Au3Cu in I4/mmm, (100) surface, 5.9 Å film by HSE12s (remark: doubtful: it includes the strain energy of another functional's geometry) => γ_surf 1.1 J/m^2
La2STe2 in Cmc21, (010) surface, 8.8 Å film by r²SCAN => γ_surf 0.7 J/m^2
(111) Mg2Sc6N surface in Fm-3m, 15.7 Å film by HISS (remark: doubtful: it includes the strain energy of another functional's geometry) => γ_surf 1.3 J/m^2
(10-10) PtTe surface in P6_3/mmc, 14.6 Å film by PET-OMat-S (machine-learned potential) => γ_surf 0.3 J/m^2
(100) GaAl4N5 surface in I-4, 7.0 Å film by HSE => γ_surf 4.3 J/m^2
(001) K2TlBr3 surface in Immm, 20.9 Å film by WC (remark: doubtful: it includes the strain energy of another functional's geometry) => γ_surf 0.2 J/m^2
(11-20) Pb2SnSSe2 surface in P-3m1, 8.5 Å film by MACE-MPA-0 (machine-learned potential) => γ_surf 0.2 J/m^2
(110) SrMg3La2 surface in P4/mmm, 8.4 Å film by GGA-PBEsol => γ_surf 0.8 J/m^2
Ba2Cd in I4/mmm, (110) surface, 11.9 Å film by MACE-MPA-0 (machine-learned potential) => γ_surf 0.3 J/m^2
(100) ZrPt7Si2 surface in I4/mmm, 7.9 Å film by HSE (remark: doubtful: it includes the strain energy of another functional's geometry) => γ_surf 2.0 J/m^2
(10-10) Y3RuIn3Ge2 surface in P-62m, 6.3 Å film by r²SCAN => γ_surf 1.2 J/m^2
(100) VCr2Mn surface in I4/mmm, 10.0 Å film by r²SCAN (remark: doubtful: it includes the strain energy of another functional's geometry) => γ_surf 3.4 J/m^2
(11-20) Sr2PdGa3 surface in P-6m2, 8.7 Å film by GGA-PBEsol => γ_surf 1.0 J/m^2
IrCo2Al4 in R-3m, (0001) surface, 12.9 Å film by TM (remark: doubtful: it includes the strain energy of another functional's geometry) => γ_surf 2.1 J/m^2
(100) Pd4Te surface in Fdd2, 9.6 Å film by mBEEF (remark: doubtful: it includes the strain energy of another functional's geometry) => γ_surf 0.8 J/m^2
(100) Ca2MgPd2 surface in Immm, 4.3 Å film by mBEEF (remark: doubtful: it includes the strain energy of another functional's geometry) => γ_surf 0.8 J/m^2